compound  symmetry  case  functional  remark  result
NbTi3O8  Cmmm, no. 65  neutral O monovacancy (site 2 of 3), 24-atom cell, chemical potentials of the pure elements  DFT (LDA)  doubtful: it includes the strain energy of another functional's geometry  formation energy 5.84 eV
cubic spinel Ge3N4  -  -  DFT-PBEsol  -  V/N 10.0 Å³ per atom
Ge3Si3N8  C2, no. 5  neutral Si monovacancy (site 1 of 2), 28-atom cell, chemical potentials of the pure elements  DFT-PBE  doubtful: it includes the strain energy of another functional's geometry  formation energy 10.11 eV
Nb2N3  P-3m1, no. 164  (10-10) surface plane, 7.8-Å-thick slab  DFT-PBEsol  -  avg. NN distance r_NN 1.794 Å; extent of the slab's atomic coordinates along the surface normal 6.485 Å; min. internuclear distance 1.327 Å
shandite Ni3Pb2S2  -  P replacing S, dopant: P, 25%  DFT-PBEsol  -  lattice constant a 5.489 Å; length of lattice vector c 13.68 Å; ⟨d_NN⟩ (dopant site, 3-fold coordination) 2.180 Å; per-atom volume change ΔV/V_0 -1.340 %
GaAlP2  P3m1, no. 156  (11-20) surface plane, 5.8-Å-thick slab  rSCAN  -  IP 6.04 eV
SnSiS3  R3c, no. 161  -  DFT-PBE  doubtful: it includes the strain energy of another functional's geometry  E_form -0.38 eV per atom
WMoS4  Pmma  sheet, 1 layer  PBE+D3(BJ)  -  energy of cleavage 0.54 J/m²
Ca4SiBr4  P-43m, no. 215  -  DFT (LDA)  -  lattice constant a 6.670 Å; volumetric mass density 2.843 g/cm^3; avg. NN distance r_NN 2.867 Å; mean nearest-neighbour (NN) distance of bromine for a coordination number of 4 2.920 Å
Zn2GeSnN4  Pc, no. 7  -  hybrid DFT (HSE06)  -  calculated energy gap 1.90 eV
MnPS3  C2/m, no. 12  nanosheet, layer count 1  rev-vdW-DF2  not the ground state  largest single-site spin moment (m_max) 4.277 Bohr magnetons
GeBi3SbTe7  P3m1  neutral Sb interstitial, 36-atom cell, from the pure elements  rVV10  doubtful  formation energy 2.51 eV